Q: What does r2SCAN meta-GGA give for an O atom (bonded to 1 In and 2 Ga; 2.76 Å from the defect) at interstitial H (charge -1; as H on metal; nearest metals In at 1.8 Å, Ga at 2.7 Å, Zn at 2.9 Å, Ga at 2.9 Å and In at 2.9 Å) in amorphous InGaZnO4 (cooled at 3 K/ps) (remark: such values missed their lab check; a learned potential made the glass; usually not the lowest form at this charge; includes a lasting rearrangement of the glass)?
A: The ¹⁷O NMR quadrupolar coupling parameter C_Q is 4.99 MHz and the quadrupole asymmetry parameter η is 0.43.